First-principles data

Rb3NaAu2Sb2 [Pm]; GGA-PBEsol; V/N: 33.7 A^3/atom
GdCu [Pm-3m], (110) surface, 14.6 Å film; HSEsol (remark: doubtful: it includes the strain energy of another functional's geometry); surface energy per unit area: 1.06 J m⁻²